Formula & Symmetry & System & Theory & Remark & Result & measured \\
\hline
Mg3Pt4Zn & C2/m & In substituting for Zn, 1 in 4 & PET-OMat-S (machine-learned potential) & - & substitution energy 0.22 eV & - \\
TeSe3O8 & C2 & - & PBEsol & - & mean electron mass 0.94 electron masses & - \\
Nb4IrPd3Si4 & Pm & Ge substituting for Si (site 4 of 4), 1 in 8 & PBEsol & - & substitution energy 0.81 eV & - \\
TaMo2CN2 & No. 187 & - & SevenNet-0 (machine-learned potential) & - & energy of formation -0.49 eV per atom & - \\
tetragonal bismuth(III) oxychloride & - & sheet, 1L & rSCAN & doubtful: it includes the strain energy of another functional's geometry & energy of formation -1.39 eV per atom & - \\
Ti4C3As & No. 194 & boron-on-carbon substitution (B_C) (site 1 of 2), doped with 16.7% boron & PBEsol & - & density of states within about 0.4 eV of the Fermi level 0.378 states/eV per atom & - \\
Co3Zn2Ge2 & No. 166 & - & PBEsol & without LO-TO splitting & top optical phonon 301 cm⁻¹ & - \\
ZrTaN3 & No. 62 & - & PET-MAD-S 1.6 (machine-learned potential) & - & shear modulus (Hill average) 130.2 GPa; Young's modulus (Hill average) 337.8 GPa; Poisson's ratio (Hill average) 0.297; longitudinal speed of sound in a polycrystal 6.791 km/s; transverse speed of sound in a polycrystal 3.649 km/s; elastic Debye temperature 551.0 K & - \\
Cd8Hg2Te3SSe6 & No. 6 & - & PET-OMAD-S+D3(BJ) (machine-learned potential) & - & bulk modulus 52 GPa & - \\
wurtzite ZnO & P63mc & - & DD-r²SCANH & - & calculated widest gap near the Fermi level 3.347 eV; calculated gap between filled and empty levels 3.347 eV & band gap = 3.35 eV (300 K) \\
Fe2Pd6Cu (100) & No. 69 & 7.8 Å thick & PBEsol & - & density of states within about 0.2 eV of the Fermi level 0.726 states/eV per atom; spin polarisation near the Fermi level -47.95 %; largest spin moment on one atom 3.286 μB & - \\
SrAg2Te2 & C2/c & (001) surface, 10.1 Å film & HSE06 & - & surface energy 0.15 J/m² & - \\
W2S3Te & Cm & sheet, 3 layers & HISS & doubtful & work function 6.35 eV & - \\
Si2CN4 & No. 7 & - & HSE06 & - & calculated widest gap near the Fermi level 5.798 eV; calculated gap between filled and empty levels 5.798 eV & - \\
Sc2RuNi & No. 225 & - & HSE06 & - & density of states within about 0.4 eV of the Fermi level 0.325 states/eV per atom & - \\
KNa2P & No. 225 & - & PBEsol & without LO-TO splitting & top optical phonon 169 cm⁻¹ & - \\